First-principles data

NaAsTe2 in Cc by hybrid DFT (HSE06) => theoretical bandgap 1.16 eV
LiScS2 in R-3m by DD-r2SCANH => offset of the lowest direct gap above the band gap computed with DD-r²SCANH 1.10 eV
K2HfS3 in C2/m, gap: HSE06, wavelength: 589, thickness: 500 by r2SCAN with independent particles and HSE06's gap, at long wavelengths => zero-frequency IPA refractive index n(0) 2.22, static birefringence Δn (IPA) 0.078
KMn4AsSe3 in Amm2 by DFT (r2SCAN) => V/N 27.4 Å^3/atom
Eu3HF5 in Imm2 by hybrid DFT (HSE06) => Eg^HSE06 2.91 eV
LiSnBr3 in R-3c by r2SCAN+rVV10 => V/N 31.3 Å^3/atom
RbAuCl2 in Pa-3 by DFT (r2SCAN) => rigidity modulus 3 GPa, elastic modulus 9 GPa
DyFeGe2 in P21/m by PBEsol+DMFT at 600 K with a fixed double counting, paramagnetic (remark: 4f levels left out; 4f moments left out) => Eg (DMFT, paramagnetic) 0.0 eV, mass renormalisation factor within DMFT 1.4, electronic specific heat coefficient γ per formula unit from dynamical mean-field theory 6.9 mJ/(mol K²), instantaneous on-site magnetic moment m_inst (DMFT) 1.79 Bohr magnetons, long-time local moment from DMFT 0.5 Bohr magnetons
CsLiSn2S5 in P1 by DFT (r2SCAN) => V/N 29.1 Å^3/atom
RbScO2 in R-3m by DFT (PBE) => ΔHf -2.64 eV/atom
Pb3Ir2Te3 in R-3 by r2SCAN+rVV10 => V/N 27.4 Å^3/atom
WCr2MnB4 in Imm2 by DFT (PBE) => maximum local magnetic moment 1.69 Bohr magnetons, spontaneous magnetization 0.00 T, magnitude of the spin polarisation of the Fermi-level density of states 0.0 %, energy change from FM to the most stable non-FM ordering -13 meV per magnetic atom
Pb2SnF6 in Imm2 by DFT (PBE) => crystal density 6.62 g/cc, energy relative to competing phases 21 meV per atom, energy of cohesion 4.09 eV/atom
BCl3 (boron trichloride) in P63/m by optB86b-vdW => lattice energy (E_latt) 56.4 kJ mol⁻¹
KCr2F6 in I212121 by r2SCAN+U => maximum local magnetic moment 2.78 Bohr magnetons, spontaneous magnetization 0.00 T, energy change from FM to the most stable non-FM ordering -6 meV per magnetic atom
NaAgF4 in C2/m by diffusion Monte Carlo on cohesion (with LDA's fixed nodes) => cohesive energy E_coh from diffusion quantum Monte Carlo 2.88 eV/atom